First-principles data

| formula | space group | method | bulk modulus [GPa] |
|---|---|---|---|
| LiScAuAl | F-43m | PET-OMat-S (machine-learned potential) | 92 |